First-principles data

FH3HgMg (Amm2, orthorhombic)
functional: HSE06+D3(BJ)
calculated band-gap energy: 1.16 eV

Li6O2ClBr (P4/mmm), +3.6% uniaxial strain along [001], other dimensions held
functional: PBE
elastic strain energy: 3.392 meV per atom
uniaxial normal stress (compression negative): 2.668 GPa

ordered MoSe0.75Te1.25 (P3m1, trigonal)
functional: rev-vdW-DF2
remark: doubtful: the gap is so narrow that the bands may be crossed or inverted
calculated direct band gap: 0.871 eV

zinc blende GaN (F-43m, cubic), +2.4% uniaxial strain along [001]
functional: PBE
calculated density: 5.860 g/cc
mean nearest-neighbour distance: 1.976 angstrom
shortest Ga–neighbor distance in the first coordination shell: 1.976 angstrom
maximum first-shell bond length around gallium: 1.976 angstrom
mean transverse strain ε_trans: -0.784 %
lab value: unstrained GaN (zincblende, F-43m): density = 6.095 g/cm³

BInN2 (Cm, monoclinic), +2% uniaxial strain along [010]
functional: LDA
V/N: 11.2 A^3/atom

antiperovskite Ca3OSn
functional: PBE
modulus of rigidity (Hill average): 45.55 GPa
polycrystalline Young's modulus (Hill): 107.0 GPa
elastic stiffness c11: 106.8 GPa
elastic stiffness c12: 28.77 GPa
elastic stiffness c44: 50.51 GPa
Poisson's ratio (Voigt–Reuss–Hill average): 0.174

HfPbGeSiO8 (P-1)
functional: r2SCAN
formation energy per atom: -2.27 eV atom⁻¹

IrRu3 (Pmm2, orthorhombic), +0.75% biaxial strain in the (010) plane
functional: LDA (VWN)
density of states within about 0.2 eV of the Fermi energy: 0.818 states/eV per atom
average vF: 5.762 10⁵ m/s